DFT results

1. low-density a-InGaZnO₄ (ρ = 5.53 g/cm³), H atom (neighbours Ga at 1.57 Å (which has 3 O); nearest O at 2.61 and 2.75 Å) at an O vacancy holding one H (charge -1; as H on metal; the missing O was bonded to 2 In and 1 Ga; nearest metals In at 1.9 Å, Ga at 1.9 Å, In at 2.1 Å, Zn at 3.9 Å and Zn at 3.9 Å): LAK on r2SCAN geometries (remark: such values missed their lab check, which had only other elements; a learned potential made the glass; metals trap two of the electrons, and in HSE06 such forms are almost never as stable as charge +1) ²H quadrupole coupling constant C_Q 0.075 MHz, electric field gradient asymmetry parameter 0.06